HfWN2 [P-6], biaxially strained by +2.25% in the (0001) plane, cell otherwise fixed / PET-MAD-S 1.6 (machine-learned potential) / strain energy Es 22.94 meV/atom / ⟨σ∥⟩ (tension positive) 13.60 GPa
cuprite-type argentous oxide, -1.5% (001) biaxial strain / PET-OMat-S (machine-learned potential) / strain energy Es -0.122 meV/atom / ⟨σ∥⟩ (tension positive) -0.052 GPa
Sn2Ge3SiN8 [Cm], +2.4% uniaxial strain along [001] / HSE06@PBE / theoretical VBM–CBM gap 2.09 eV
LaScB2O6 [R-3], -0.75% uniaxial strain along [11-20] / DFT (r2SCAN) / strain energy Es 0.363 meV/atom / uniaxial stress σ (positive in tension) -1.174 GPa